PBEsol predicts that NiCrO4 [Cmcm] has a magnetization M of 0.33 μB/atom.